DFT results

Task: estimate the r2SCAN+rVV10 result for Th3In [No. 221].
Answer: formation energy -0.22 eV/atom